{"formula": "COOH adsorbate on the Mo(321) slab with a pre-existing adlayer of 2.4 Cp rings/nm²", "case": "A = 1.67 nm²", "xc": "rev-vdW-DF2", "remark": "the layer has a lower arrangement that the search missed", "d_min(O–Mo), adsorbate O to surface Mo [Å]": 2.20, "d_min(C–Mo), adsorbate C to surface Mo [Å]": 2.10, "longest O-C bond length in the adsorbate [Å]": 1.37, "O–H bond length in the adsorbate [Å]": 0.98}